Computed values

clean m-WO3(001), etch step *W + *OH + HCl(g) → *W-Cl + H2O(g) (HCl turning OH into H2O; once the site has reacted with 1 HCl), in-plane supercell area: 1.08 nm2; rev-vdW-DF2//r²SCAN+rVV10 (remark: not checked against measurements; other bonds change too); ΔE (separated reactants → separated products, best site): 0.28 eV
reaction (CH3)2NNH2* → N(CH3)2* + NH2* on Ir(111) precovered with 1.9 (Cp) per nm², periodic surface cell of 1.61 square nanometres; r²SCAN+rVV10//rev-vdW-DF2 (remark: the same calculation in rev-vdW-DF2 missed its lab check on clean surfaces' barriers; the layer has a lower arrangement that the search missed; any barrier to entering the layer is left out); apparent activation energy relative to the gas-phase reactant: -1.36 eV